First-principles data

formula; system; functional; remark; core-level Hf 4f7/2 binding-energy shift (relative to Hf bonded to 4 I in gaseous HfI4) [eV]; initial-state part of the Hf 4f7/2 shift (relative to Hf bonded to 4 I in gaseous HfI4) [eV]; final-state (screening) part of the Hf 4f7/2 shift (relative to Hf bonded to 4 I in gaseous HfI4) [eV]
hydroxylated monoclinic HfO2(-111) surface (2.3 terminal OH/nm², 2.3 bridging OH/nm²); "Hf atom (in HHfI2O; bonded to O and 2 I, and to 3 O of the surface) of the adsorbed product of the step O-HfI3* + H2O → O-HfI2(OH)* + HI (earlier: HfI4 binds at O-H and loses I as HI), surface coverage 0.76 nm⁻²"; r2SCAN ΔSCF on r2SCAN+rVV10 geometries; "not checked against measurements; the product may have lower forms; less sure for a transition metal in a compound"; -1.43; -0.95; -0.48